Calculated properties

[DFT (PBE)] alpha-molybdic oxide [Pnma] (remark: doubtful: it includes the strain energy of another functional's geometry): E_form = -1.90 eV/atom [experiment: formation enthalpy -180 kcal/mol]
[DFT (r2SCAN)] GeSiO4 [Pmn21]: E_form = -2.36 eV/atom
[DFT-LDA] InGaAlP3 [P3m1] (remark: doubtful: it includes the strain energy of another functional's geometry): E_form = -0.38 eV/atom
[RPBE] GaAl5P6 [Pmm2]: E_form = -0.59 eV/atom